Relaxed structures from a DFT study of Lu on Hf's site next to W on Hf's site in HfO2 (P21/c)

They can include metastable forms and reference structures, such as a clean host or a free molecule. Learned potentials proposed many of the starting structures, and made any amorphous part.

A periodic cell (Hf46LuO96W, charge +1), relaxed in HSE06:
144
Lattice="-4.2463 10.3485 -5.2284 4.2463 10.3485 5.2284 11.134 -5.1742 -5.2284" pbc="T T T"
Hf 7.784 7.553 -8.922
O 6.165 6.467 -8.002
O 6.64 3.857 -7.791
O 6.68 9.112 -7.726
O 8.537 6.958 -7.06
O 8.517 1.734 -7.03
O 3.408 6.889 -7.042
Hf 5.102 2.798 -6.763
Hf -0.015 7.976 -6.749
Hf 5.134 7.964 -6.749
Hf 7.335 0.204 -6.318
Hf 2.221 5.392 -6.32
Lu 7.338 5.351 -6.348
Hf 2.225 10.565 -6.313
Hf 7.346 10.558 -6.307
O 9.05 -0.874 -6.021
O 3.942 4.311 -6.031
O -1.203 9.457 -6.007
O 3.933 9.47 -6.023
O 9.074 9.503 -6.039
O 9.211 4.333 -5.892
O 10.892 -3.845 -5.361
O 5.76 1.307 -5.341
O 10.921 1.363 -5.338
O 0.646 6.506 -5.345
O 5.809 6.54 -5.255
O 10.853 6.451 -5.322
O 0.647 11.681 -5.348
O 5.764 11.686 -5.337
O 10.894 11.676 -5.335
O 6.216 3.792 -5.089
O 1.121 9.026 -5.096
O 6.255 9.038 -5.108
O 8.101 0.924 -4.449
O 2.962 6.056 -4.432
O -2.17 11.232 -4.435
O 2.972 11.244 -4.45
O 8.081 11.213 -4.418
O 8.297 5.991 -4.3
Hf 9.795 -0.211 -4.134
W 9.781 4.914 -4.12
Hf 4.678 4.961 -4.139
Hf -0.461 10.139 -4.135
Hf 4.667 10.129 -4.144
Hf 9.801 10.124 -4.149
Hf 9.8 15.309 -4.139
Hf 6.841 2.343 -3.723
Hf 12.054 2.355 -3.681
Hf 1.78 7.543 -3.701
Hf 12.031 7.542 -3.722
Hf 6.875 7.57 -3.671
Hf 1.775 12.728 -3.706
Hf 6.9 12.716 -3.691
Hf 12.011 12.724 -3.702
O 8.678 3.558 -3.478
O 8.601 -1.679 -3.397
O 3.491 3.466 -3.408
O 3.486 8.647 -3.397
O 8.619 8.61 -3.43
O -1.667 8.677 -3.362
O -1.625 13.828 -3.429
O 3.495 13.815 -3.417
O 8.581 13.823 -3.411
O 10.432 6.303 -2.842
O 5.332 1.254 -2.739
O 10.447 1.278 -2.726
O 0.197 6.432 -2.728
O 5.323 6.418 -2.699
O 0.21 11.607 -2.727
O 5.325 11.585 -2.721
O 10.463 11.567 -2.723
O 5.339 16.78 -2.743
O 5.798 -1.253 -2.489
O 0.67 3.916 -2.497
O 5.823 3.909 -2.501
O 10.859 3.949 -2.54
O 10.918 9.044 -2.496
O 0.673 9.082 -2.457
O 5.822 9.063 -2.509
O 0.693 14.275 -2.509
O 5.803 14.263 -2.502
O 7.661 1.73 -1.857
O 2.525 1.703 -1.824
O 12.754 1.736 -1.801
O 2.515 6.876 -1.816
O 7.638 6.88 -1.818
O 12.726 6.892 -1.828
O 7.641 12.049 -1.814
O 2.522 12.051 -1.827
O 2.522 17.222 -1.822
Hf -0.902 2.8 -1.529
Hf 4.228 2.807 -1.525
Hf 9.371 2.777 -1.488
Hf -0.881 7.942 -1.537
Hf 4.223 7.965 -1.516
Hf 9.332 7.988 -1.521
Hf -0.906 13.149 -1.546
Hf 4.236 13.154 -1.529
Hf 1.332 0.218 -1.088
Hf 1.338 5.378 -1.083
Hf 6.455 5.381 -1.079
Hf 11.599 5.383 -1.073
Hf 1.34 10.58 -1.087
Hf 6.449 10.564 -1.084
Hf 1.336 15.736 -1.085
O 3.053 4.3 -0.798
O 8.18 4.287 -0.816
O 13.291 4.293 -0.795
O 3.024 9.449 -0.78
O 8.167 9.456 -0.798
O 3.046 14.637 -0.794
O 10.018 6.506 -0.159
O 4.89 6.508 -0.1
O 4.887 11.679 -0.117
O 5.369 3.846 0.109
O 10.495 3.835 0.102
O 0.226 3.856 0.115
O 5.358 9.019 0.107
O 10.487 9.022 0.121
O 0.24 14.171 0.109
O 5.369 14.192 0.112
O 0.237 19.366 0.096
O 0.206 9.093 0.249
O 2.085 6.054 0.803
O 7.212 6.052 0.792
O 12.32 6.055 0.791
O 7.202 11.223 0.79
O 2.093 11.25 0.777
O 2.085 16.407 0.8
Hf 3.807 4.963 1.093
Hf 8.92 4.961 1.08
Hf 3.796 10.136 1.086
Hf 8.909 10.122 1.093
Hf 3.791 15.304 1.082
Hf 6.019 7.545 1.531
Hf 11.155 7.554 1.531
Hf 6.021 12.722 1.527
O 7.73 8.637 1.822
O 2.601 8.656 1.835
O 2.599 13.813 1.816
O 4.442 6.439 2.51
O 4.443 11.609 2.496
O 4.928 9.095 2.721
Hf 3.366 7.98 3.707

A periodic cell (Hf46LuO96W, net moment 1 μB), relaxed in HSE06:
144
Lattice="-4.2463 10.3485 -5.2284 4.2463 10.3485 5.2284 11.134 -5.1742 -5.2284" pbc="T T T"
Hf 7.785 7.55 -8.923
O 6.165 6.47 -8.006
O 6.637 3.86 -7.789
O 6.682 9.11 -7.729
O 8.543 6.952 -7.072
O 8.52 1.719 -7.04
O 3.403 6.886 -7.041
Hf 5.103 2.801 -6.763
Hf -0.014 7.976 -6.75
Hf 5.134 7.962 -6.749
Hf 7.337 0.207 -6.32
Hf 2.215 5.391 -6.316
Lu 7.34 5.357 -6.327
Hf 2.227 10.566 -6.313
Hf 7.343 10.565 -6.312
O 9.051 -0.88 -6.019
O 3.93 4.306 -6.029
O -1.204 9.458 -6.009
O 3.935 9.468 -6.023
O 9.069 9.498 -6.035
O 9.171 4.285 -5.904
O 10.896 -3.845 -5.364
O 5.767 1.309 -5.345
O 10.913 1.346 -5.341
O 0.64 6.506 -5.343
O 5.773 6.54 -5.267
O 10.864 6.462 -5.32
O 0.647 11.679 -5.346
O 5.765 11.683 -5.343
O 10.896 11.683 -5.339
O 6.2 3.792 -5.087
O 1.119 9.022 -5.103
O 6.263 9.032 -5.112
O 8.1 0.91 -4.444
O 2.952 6.049 -4.429
O -2.166 11.232 -4.439
O 2.968 11.234 -4.441
O 8.088 11.234 -4.432
O 8.26 6.064 -4.323
Hf 9.798 -0.215 -4.135
W 9.785 4.919 -4.148
Hf 4.677 4.964 -4.14
Hf -0.459 10.135 -4.136
Hf 4.676 10.125 -4.144
Hf 9.8 10.13 -4.144
Hf 9.793 15.312 -4.143
Hf 6.873 2.359 -3.719
Hf 12.043 2.368 -3.695
Hf 1.776 7.542 -3.701
Hf 6.908 7.545 -3.686
Hf 12.007 7.524 -3.709
Hf 1.775 12.722 -3.702
Hf 6.896 12.718 -3.7
Hf 12.01 12.728 -3.7
O 8.6 -1.682 -3.398
O 3.488 3.468 -3.405
O 8.672 3.517 -3.441
O 3.487 8.641 -3.406
O -1.664 8.672 -3.37
O 8.604 8.661 -3.402
O -1.626 13.832 -3.428
O 3.492 13.811 -3.415
O 8.574 13.833 -3.409
O 10.405 6.393 -2.764
O 5.337 1.259 -2.738
O 10.453 1.274 -2.729
O 0.202 6.424 -2.73
O 5.328 6.42 -2.704
O 0.207 11.603 -2.725
O 5.325 11.594 -2.728
O 10.457 11.579 -2.726
O 5.332 16.78 -2.732
O 5.799 -1.252 -2.491
O 0.672 3.912 -2.498
O 5.819 3.914 -2.496
O 10.884 3.954 -2.548
O 0.677 9.081 -2.478
O 5.813 9.076 -2.507
O 10.93 9.067 -2.496
O 0.69 14.273 -2.506
O 5.798 14.266 -2.503
O 2.527 1.703 -1.823
O 7.657 1.725 -1.839
O 12.759 1.733 -1.812
O 2.518 6.879 -1.817
O 7.629 6.897 -1.799
O 12.747 6.881 -1.827
O 7.641 12.049 -1.821
O 2.519 12.052 -1.821
O 2.519 17.226 -1.818
Hf -0.902 2.8 -1.532
Hf 4.234 2.805 -1.527
Hf 9.367 2.798 -1.509
Hf -0.88 7.951 -1.528
Hf 4.233 7.97 -1.525
Hf 9.35 7.975 -1.527
Hf -0.906 13.149 -1.54
Hf 4.232 13.148 -1.529
Hf 1.332 0.218 -1.09
Hf 1.339 5.38 -1.085
Hf 6.456 5.387 -1.08
Hf 11.578 5.394 -1.09
Hf 1.331 10.567 -1.079
Hf 6.459 10.558 -1.089
Hf 1.332 15.737 -1.083
O 3.054 4.299 -0.8
O 8.174 4.293 -0.804
O 13.285 4.296 -0.801
O 3.037 9.458 -0.791
O 8.171 9.463 -0.789
O 3.045 14.639 -0.796
O 4.889 6.509 -0.104
O 10.01 6.505 -0.125
O 4.892 11.677 -0.119
O 5.367 3.844 0.113
O 10.491 3.84 0.098
O 0.232 3.853 0.114
O 5.363 9.018 0.11
O 10.491 9.016 0.119
O 0.235 14.173 0.115
O 5.363 14.19 0.113
O 0.235 19.371 0.096
O 0.233 9.059 0.18
O 7.204 6.048 0.804
O 2.085 6.058 0.797
O 12.32 6.062 0.785
O 2.092 11.243 0.782
O 7.207 11.228 0.792
O 2.081 16.405 0.799
Hf 3.804 4.964 1.091
Hf 8.918 4.962 1.085
Hf 3.796 10.136 1.082
Hf 8.916 10.127 1.087
Hf 3.783 15.299 1.086
Hf 6.018 7.547 1.532
Hf 11.152 7.551 1.533
Hf 6.023 12.721 1.526
O 2.609 8.649 1.824
O 7.731 8.64 1.824
O 2.593 13.81 1.818
O 4.444 6.437 2.508
O 4.449 11.607 2.492
O 4.928 9.095 2.722
Hf 3.356 7.985 3.704

A periodic cell (Hf46LuO96W, charge -1, net moment 2 μB), relaxed in HSE06:
144
Lattice="-4.2463 10.3485 -5.2284 4.2463 10.3485 5.2284 11.134 -5.1742 -5.2284" pbc="T T T"
Hf 7.785 7.545 -8.918
O 6.167 6.467 -8.006
O 6.634 3.856 -7.787
O 6.682 9.108 -7.729
O 8.549 6.948 -7.074
O 8.524 1.705 -7.046
O 3.396 6.885 -7.038
Hf 5.101 2.798 -6.761
Hf -0.014 7.977 -6.753
Hf 5.133 7.958 -6.748
Hf 7.339 0.21 -6.319
Hf 2.211 5.389 -6.314
Lu 7.347 5.352 -6.305
Hf 2.222 10.562 -6.312
Hf 7.337 10.573 -6.316
O 9.054 -0.887 -6.019
O 3.916 4.298 -6.03
O -1.202 9.46 -6.012
O 3.933 9.464 -6.024
O 9.068 9.499 -6.034
O 9.153 4.248 -5.912
O 10.901 -3.847 -5.361
O 5.766 1.303 -5.355
O 10.899 1.33 -5.34
O 0.636 6.507 -5.343
O 5.734 6.537 -5.279
O 10.877 6.488 -5.318
O 0.644 11.677 -5.34
O 5.763 11.685 -5.35
O 10.897 11.687 -5.341
O 6.179 3.785 -5.088
O 1.117 9.017 -5.11
O 6.265 9.026 -5.116
O 8.084 0.875 -4.435
O 2.942 6.04 -4.425
O -2.164 11.23 -4.438
O 2.959 11.22 -4.428
O 8.086 11.237 -4.435
O 8.177 6.054 -4.323
W 9.833 4.956 -4.163
Hf 9.797 -0.218 -4.136
Hf 4.676 4.962 -4.14
Hf -0.457 10.132 -4.135
Hf 4.683 10.124 -4.148
Hf 9.797 10.13 -4.142
Hf 9.794 15.31 -4.141
Hf 6.911 2.38 -3.705
Hf 12.026 2.381 -3.707
Hf 1.775 7.542 -3.7
Hf 6.92 7.519 -3.699
Hf 12.01 7.527 -3.697
Hf 1.774 12.718 -3.698
Hf 6.889 12.721 -3.712
Hf 12.012 12.728 -3.695
O 8.603 -1.695 -3.401
O 3.481 3.467 -3.405
O 8.613 3.474 -3.407
O 3.492 8.632 -3.415
O -1.66 8.666 -3.376
O 8.611 8.66 -3.399
O -1.626 13.833 -3.428
O 3.489 13.808 -3.414
O 8.57 13.834 -3.413
O 5.332 1.258 -2.729
O 10.455 1.269 -2.734
O 0.209 6.419 -2.731
O 5.326 6.422 -2.705
O 10.442 6.433 -2.709
O 0.205 11.602 -2.722
O 5.321 11.602 -2.734
O 10.451 11.584 -2.731
O 5.326 16.781 -2.726
O 10.918 3.952 -2.553
O 5.802 -1.254 -2.494
O 0.678 3.912 -2.498
O 5.8 3.918 -2.487
O 0.68 9.086 -2.501
O 5.806 9.09 -2.504
O 10.936 9.08 -2.495
O 0.688 14.273 -2.502
O 5.796 14.268 -2.506
O 2.524 1.703 -1.821
O 7.648 1.712 -1.812
O 12.763 1.73 -1.815
O 2.517 6.887 -1.813
O 7.622 6.911 -1.781
O 12.776 6.874 -1.823
O 2.516 12.061 -1.816
O 7.635 12.052 -1.827
O 2.517 17.232 -1.814
Hf -0.894 2.801 -1.529
Hf 4.237 2.802 -1.528
Hf 9.348 2.823 -1.55
Hf -0.88 7.966 -1.513
Hf 4.24 7.975 -1.531
Hf 9.356 7.971 -1.525
Hf 4.23 13.147 -1.53
Hf -0.906 13.154 -1.535
Hf 1.332 0.217 -1.088
Hf 1.338 5.384 -1.084
Hf 6.456 5.391 -1.082
Hf 11.574 5.398 -1.093
Hf 1.329 10.558 -1.077
Hf 6.462 10.558 -1.092
Hf 1.33 15.739 -1.081
O 3.054 4.301 -0.802
O 8.164 4.3 -0.788
O 13.291 4.298 -0.803
O 3.06 9.479 -0.807
O 8.175 9.474 -0.791
O 3.047 14.645 -0.799
O 4.888 6.511 -0.105
O 10.004 6.503 -0.107
O 4.895 11.679 -0.121
O 0.237 3.848 0.114
O 5.364 3.842 0.118
O 10.488 3.847 0.091
O 0.311 9.025 0.12
O 5.369 9.018 0.113
O 10.49 9.008 0.118
O 0.238 14.186 0.12
O 5.359 14.189 0.113
O 0.238 19.372 0.098
O 7.198 6.046 0.813
O 2.082 6.059 0.795
O 12.322 6.061 0.787
O 2.095 11.241 0.786
O 7.208 11.229 0.794
O 2.082 16.406 0.797
Hf 3.799 4.966 1.088
Hf 8.917 4.961 1.086
Hf 3.796 10.136 1.08
Hf 8.925 10.138 1.084
Hf 3.785 15.302 1.088
Hf 6.02 7.549 1.532
Hf 11.15 7.548 1.535
Hf 6.024 12.72 1.525
O 2.619 8.642 1.815
O 7.734 8.642 1.821
O 2.6 13.814 1.82
O 4.446 6.435 2.506
O 4.452 11.604 2.491
O 4.931 9.095 2.724
Hf 3.351 7.984 3.7

A periodic cell (Hf46LuO96W, charge +1), relaxed in DD-r2SCAN (22% exact exchange):
144
Lattice="-4.2408 10.328 -5.2028 4.2408 10.328 5.2028 11.0645 -5.164 -5.2028" pbc="T T T"
Hf 7.718 7.543 -8.878
O 6.105 6.454 -7.957
O 6.59 3.854 -7.756
O 6.631 9.099 -7.695
O 8.44 1.754 -6.977
O 3.356 6.897 -6.99
O 8.456 6.969 -7.002
Hf 5.06 2.791 -6.73
Hf 5.091 7.946 -6.716
Hf -0.033 7.957 -6.716
Hf 7.279 0.203 -6.289
Lu 7.28 5.34 -6.318
Hf 2.19 5.379 -6.29
Hf 2.194 10.542 -6.282
Hf 7.29 10.535 -6.277
O 9.003 -0.85 -6.011
O 3.92 4.324 -6.02
O -1.201 9.459 -5.995
O 3.91 9.472 -6.01
O 9.028 9.51 -6.031
O 9.158 4.345 -5.877
O 10.817 -3.834 -5.329
O 5.71 1.308 -5.311
O 10.845 1.361 -5.307
O 10.773 6.437 -5.286
O 0.62 6.496 -5.314
O 0.621 11.661 -5.315
O 5.714 11.666 -5.306
O 10.819 11.656 -5.305
O 5.757 6.529 -5.228
O 6.177 3.784 -5.069
O 1.107 9.007 -5.077
O 6.216 9.018 -5.089
O 8.037 0.905 -4.411
O 2.919 6.025 -4.392
O -2.188 11.19 -4.393
O 2.929 11.203 -4.409
O 8.013 11.17 -4.378
O 8.225 5.962 -4.263
Hf 9.737 -0.207 -4.115
W 9.723 4.91 -4.101
Hf 4.644 4.956 -4.12
Hf -0.468 10.123 -4.114
Hf 4.633 10.113 -4.123
Hf 9.742 10.11 -4.129
Hf 9.741 15.283 -4.118
Hf 6.798 2.344 -3.705
Hf 11.982 2.354 -3.665
Hf 1.758 7.533 -3.682
Hf 11.96 7.533 -3.703
Hf 6.831 7.558 -3.657
Hf 1.753 12.707 -3.687
Hf 6.853 12.695 -3.674
Hf 11.94 12.704 -3.685
O 8.636 3.534 -3.477
O 8.562 -1.693 -3.4
O 3.478 3.44 -3.409
O -1.655 8.642 -3.362
O 3.473 8.61 -3.398
O 8.583 8.572 -3.434
O -1.611 13.777 -3.431
O 3.482 13.769 -3.418
O 8.544 13.775 -3.415
O 10.361 6.295 -2.819
O 5.292 1.252 -2.72
O 10.381 1.277 -2.709
O 0.182 6.418 -2.709
O 5.284 6.405 -2.683
O 10.397 11.546 -2.706
O 0.193 11.583 -2.705
O 5.284 11.562 -2.703
O 5.297 16.746 -2.724
O 5.768 -1.247 -2.483
O 0.665 3.91 -2.49
O 5.793 3.905 -2.493
O 10.804 3.948 -2.536
O 5.792 9.05 -2.502
O 10.864 9.033 -2.491
O 0.669 9.067 -2.451
O 5.774 14.239 -2.496
O 0.687 14.25 -2.501
O 2.492 1.721 -1.796
O 7.606 1.745 -1.831
O 12.668 1.758 -1.774
O 2.483 6.884 -1.788
O 7.583 6.887 -1.793
O 12.643 6.901 -1.801
O 2.489 12.049 -1.798
O 7.583 12.048 -1.787
O 2.49 17.21 -1.795
Hf -0.901 2.792 -1.521
Hf 4.204 2.799 -1.517
Hf 9.321 2.772 -1.482
Hf -0.881 7.926 -1.527
Hf 4.201 7.948 -1.509
Hf 9.286 7.97 -1.516
Hf -0.906 13.12 -1.536
Hf 4.213 13.125 -1.521
Hf 1.321 0.215 -1.083
Hf 1.327 5.364 -1.079
Hf 6.419 5.369 -1.075
Hf 11.537 5.372 -1.068
Hf 6.413 10.541 -1.08
Hf 1.328 10.555 -1.081
Hf 1.324 15.703 -1.08
O 3.05 4.313 -0.812
O 8.151 4.299 -0.829
O 13.239 4.309 -0.812
O 3.022 9.453 -0.795
O 8.14 9.458 -0.814
O 3.043 14.63 -0.808
O 9.962 6.497 -0.151
O 4.859 6.497 -0.096
O 4.856 11.658 -0.111
O 0.232 3.846 0.109
O 5.349 3.837 0.104
O 10.45 3.827 0.094
O 5.339 9 0.102
O 10.443 9.004 0.114
O 0.244 14.14 0.102
O 5.349 14.163 0.106
O 0.242 19.326 0.091
O 0.211 9.07 0.236
O 2.061 6.02 0.819
O 7.165 6.021 0.806
O 12.247 6.025 0.804
O 2.068 11.207 0.793
O 7.155 11.182 0.804
O 2.061 16.354 0.815
Hf 3.792 4.956 1.088
Hf 8.881 4.956 1.075
Hf 3.783 10.12 1.081
Hf 8.87 10.107 1.087
Hf 3.778 15.278 1.077
Hf 5.992 7.534 1.523
Hf 11.102 7.544 1.523
Hf 5.995 12.701 1.519
O 2.608 8.618 1.806
O 7.712 8.601 1.794
O 2.605 13.766 1.789
O 4.42 6.425 2.502
O 4.422 11.585 2.489
O 4.917 9.08 2.703
Hf 3.36 7.962 3.689

A periodic cell (Hf46LuO96W, net moment 1 μB), relaxed in DD-r2SCAN (22% exact exchange):
144
Lattice="-4.2408 10.328 -5.2028 4.2408 10.328 5.2028 11.0645 -5.164 -5.2028" pbc="T T T"
Hf 7.719 7.539 -8.879
O 6.105 6.456 -7.961
O 6.588 3.856 -7.754
O 6.632 9.096 -7.696
O 8.444 1.737 -6.988
O 3.351 6.894 -6.988
O 8.463 6.962 -7.016
Hf 5.061 2.794 -6.728
Hf 5.09 7.944 -6.715
Hf -0.032 7.958 -6.717
Hf 7.281 0.205 -6.29
Lu 7.282 5.347 -6.297
Hf 2.184 5.378 -6.285
Hf 2.195 10.542 -6.283
Hf 7.287 10.541 -6.282
O 9.004 -0.857 -6.008
O 3.907 4.319 -6.017
O -1.201 9.461 -5.998
O 3.911 9.47 -6.01
O 9.023 9.503 -6.025
O 9.121 4.298 -5.895
O 10.821 -3.834 -5.331
O 5.717 1.31 -5.314
O 10.837 1.345 -5.309
O 0.615 6.496 -5.311
O 10.788 6.451 -5.289
O 0.622 11.659 -5.314
O 5.715 11.663 -5.311
O 10.821 11.663 -5.308
O 5.722 6.529 -5.238
O 6.162 3.785 -5.066
O 1.105 9.003 -5.084
O 6.223 9.013 -5.092
O 8.035 0.891 -4.406
O 2.911 6.018 -4.389
O -2.184 11.19 -4.398
O 2.925 11.192 -4.401
O 8.021 11.192 -4.393
O 8.192 6.038 -4.289
Hf 9.74 -0.21 -4.115
W 9.726 4.912 -4.13
Hf 4.644 4.958 -4.119
Hf -0.466 10.119 -4.115
Hf 4.643 10.109 -4.123
Hf 9.741 10.115 -4.124
Hf 9.734 15.286 -4.122
Hf 6.828 2.359 -3.699
Hf 11.971 2.367 -3.676
Hf 1.755 7.532 -3.682
Hf 6.861 7.535 -3.67
Hf 11.936 7.514 -3.69
Hf 1.753 12.701 -3.683
Hf 6.85 12.697 -3.682
Hf 11.939 12.707 -3.682
O 8.561 -1.697 -3.399
O 3.475 3.441 -3.406
O 8.631 3.492 -3.439
O -1.65 8.635 -3.372
O 3.474 8.604 -3.407
O 8.566 8.625 -3.404
O -1.612 13.781 -3.431
O 3.479 13.764 -3.416
O 8.537 13.785 -3.411
O 5.297 1.256 -2.718
O 10.387 1.27 -2.711
O 0.187 6.41 -2.711
O 5.289 6.406 -2.687
O 10.339 6.38 -2.745
O 0.191 11.579 -2.706
O 5.284 11.57 -2.709
O 10.391 11.557 -2.708
O 5.291 16.746 -2.713
O 5.769 -1.246 -2.484
O 0.667 3.907 -2.491
O 5.789 3.91 -2.488
O 10.83 3.948 -2.54
O 0.673 9.067 -2.472
O 5.783 9.062 -2.499
O 10.875 9.054 -2.49
O 0.686 14.248 -2.498
O 5.769 14.241 -2.495
O 2.494 1.721 -1.795
O 7.602 1.74 -1.812
O 12.675 1.752 -1.784
O 2.485 6.888 -1.788
O 7.573 6.903 -1.773
O 12.664 6.889 -1.8
O 2.486 12.049 -1.793
O 7.583 12.048 -1.793
O 2.486 17.213 -1.791
Hf -0.901 2.792 -1.524
Hf 4.21 2.798 -1.519
Hf 9.318 2.79 -1.501
Hf -0.88 7.934 -1.519
Hf 4.209 7.952 -1.517
Hf 9.301 7.957 -1.52
Hf -0.905 13.121 -1.531
Hf 4.209 13.12 -1.52
Hf 1.32 0.216 -1.084
Hf 1.327 5.366 -1.08
Hf 6.42 5.375 -1.075
Hf 11.515 5.381 -1.085
Hf 1.32 10.544 -1.074
Hf 6.422 10.536 -1.083
Hf 1.32 15.703 -1.078
O 3.051 4.313 -0.814
O 8.145 4.305 -0.816
O 13.233 4.31 -0.816
O 3.035 9.462 -0.805
O 8.143 9.466 -0.803
O 3.042 14.632 -0.81
O 4.859 6.499 -0.098
O 9.953 6.495 -0.119
O 4.86 11.657 -0.113
O 0.237 3.843 0.108
O 5.347 3.835 0.108
O 10.446 3.831 0.093
O 5.343 8.999 0.105
O 10.447 8.998 0.113
O 0.24 14.144 0.109
O 5.344 14.16 0.108
O 0.24 19.331 0.091
O 0.237 9.036 0.172
O 2.061 6.024 0.813
O 7.157 6.017 0.818
O 12.248 6.03 0.799
O 2.068 11.2 0.798
O 7.159 11.186 0.807
O 2.058 16.353 0.813
Hf 3.789 4.958 1.086
Hf 8.879 4.956 1.081
Hf 3.782 10.12 1.078
Hf 8.877 10.111 1.082
Hf 3.77 15.273 1.081
Hf 5.992 7.536 1.524
Hf 11.1 7.541 1.525
Hf 5.996 12.7 1.518
O 2.616 8.612 1.796
O 7.713 8.603 1.796
O 2.6 13.764 1.791
O 4.422 6.423 2.5
O 4.427 11.583 2.486
O 4.917 9.08 2.704
Hf 3.352 7.967 3.686

A periodic cell (Hf46LuO96W, charge -1, net moment 2 μB), relaxed in DD-r2SCAN (22% exact exchange):
144
Lattice="-4.2408 10.328 -5.2028 4.2408 10.328 5.2028 11.0645 -5.164 -5.2028" pbc="T T T"
Hf 7.72 7.534 -8.874
O 6.108 6.452 -7.96
O 6.586 3.852 -7.752
O 6.633 9.092 -7.696
O 8.449 1.72 -6.994
O 3.344 6.892 -6.986
O 8.47 6.957 -7.019
Hf 5.06 2.79 -6.726
Hf 5.089 7.94 -6.714
Hf -0.032 7.958 -6.72
Hf 7.283 0.207 -6.288
Lu 7.289 5.342 -6.275
Hf 2.181 5.376 -6.284
Hf 2.191 10.538 -6.281
Hf 7.281 10.548 -6.285
O 9.007 -0.864 -6.007
O 3.894 4.311 -6.018
O -1.199 9.463 -6.001
O 3.91 9.466 -6.011
O 9.022 9.503 -6.023
O 9.1 4.258 -5.902
O 10.826 -3.836 -5.328
O 5.716 1.304 -5.323
O 10.824 1.329 -5.308
O 0.611 6.497 -5.312
O 5.682 6.527 -5.25
O 10.806 6.482 -5.289
O 0.619 11.657 -5.309
O 5.713 11.663 -5.318
O 10.822 11.666 -5.309
O 6.14 3.777 -5.067
O 1.103 8.997 -5.09
O 6.226 9.006 -5.096
O 8.018 0.854 -4.395
O 2.901 6.008 -4.384
O -2.181 11.188 -4.396
O 2.917 11.178 -4.388
O 8.019 11.194 -4.395
O 8.105 6.026 -4.287
Hf 9.739 -0.214 -4.115
W 9.772 4.947 -4.143
Hf 4.643 4.955 -4.119
Hf -0.464 10.115 -4.114
Hf 4.649 10.108 -4.127
Hf 9.739 10.114 -4.121
Hf 9.736 15.283 -4.119
Hf 6.863 2.378 -3.687
Hf 11.956 2.378 -3.688
Hf 1.754 7.531 -3.682
Hf 6.873 7.509 -3.681
Hf 11.941 7.518 -3.68
Hf 1.753 12.697 -3.68
Hf 6.843 12.7 -3.693
Hf 11.941 12.706 -3.677
O 8.564 -1.711 -3.402
O 3.468 3.439 -3.406
O 8.572 3.448 -3.405
O -1.646 8.628 -3.378
O 3.479 8.596 -3.415
O 8.573 8.623 -3.401
O -1.612 13.782 -3.431
O 3.476 13.761 -3.415
O 8.534 13.786 -3.415
O 5.291 1.254 -2.71
O 10.39 1.264 -2.715
O 0.194 6.405 -2.712
O 5.286 6.407 -2.687
O 10.379 6.419 -2.694
O 0.19 11.578 -2.704
O 5.28 11.577 -2.714
O 10.386 11.561 -2.712
O 5.285 16.745 -2.708
O 5.772 -1.249 -2.487
O 0.674 3.907 -2.49
O 5.771 3.913 -2.479
O 10.863 3.944 -2.541
O 0.676 9.071 -2.493
O 5.776 9.075 -2.496
O 10.882 9.066 -2.488
O 0.684 14.248 -2.494
O 5.767 14.243 -2.497
O 2.491 1.721 -1.792
O 7.59 1.728 -1.785
O 12.681 1.748 -1.787
O 2.485 6.895 -1.785
O 7.566 6.917 -1.755
O 12.694 6.883 -1.795
O 7.577 12.049 -1.799
O 2.485 12.058 -1.789
O 2.485 17.219 -1.788
Hf -0.892 2.793 -1.52
Hf 4.213 2.794 -1.52
Hf 9.3 2.814 -1.54
Hf -0.879 7.947 -1.505
Hf 4.216 7.957 -1.522
Hf 9.307 7.952 -1.518
Hf -0.903 13.125 -1.526
Hf 4.207 13.118 -1.521
Hf 1.321 0.213 -1.083
Hf 1.326 5.371 -1.079
Hf 6.42 5.378 -1.078
Hf 11.514 5.384 -1.089
Hf 1.319 10.535 -1.073
Hf 6.425 10.535 -1.087
Hf 1.319 15.705 -1.076
O 3.052 4.315 -0.816
O 8.136 4.311 -0.8
O 13.239 4.311 -0.817
O 3.057 9.481 -0.82
O 8.147 9.476 -0.806
O 3.045 14.637 -0.813
O 4.858 6.501 -0.1
O 9.949 6.493 -0.102
O 4.864 11.658 -0.114
O 0.243 3.838 0.109
O 5.344 3.833 0.112
O 10.443 3.837 0.088
O 0.314 9.003 0.115
O 5.349 8.998 0.107
O 10.446 8.989 0.112
O 0.244 14.158 0.115
O 5.34 14.159 0.108
O 0.244 19.331 0.094
O 2.059 6.026 0.811
O 7.151 6.014 0.827
O 12.25 6.029 0.801
O 2.073 11.199 0.801
O 7.16 11.185 0.809
O 2.06 16.354 0.811
Hf 3.786 4.959 1.084
Hf 8.878 4.954 1.081
Hf 3.783 10.119 1.076
Hf 8.886 10.12 1.08
Hf 3.772 15.276 1.083
Hf 5.994 7.538 1.524
Hf 11.098 7.537 1.526
Hf 5.997 12.699 1.518
O 2.626 8.604 1.788
O 7.716 8.604 1.793
O 2.608 13.768 1.794
O 4.425 6.421 2.499
O 4.431 11.58 2.485
O 4.921 9.08 2.706
Hf 3.348 7.966 3.683
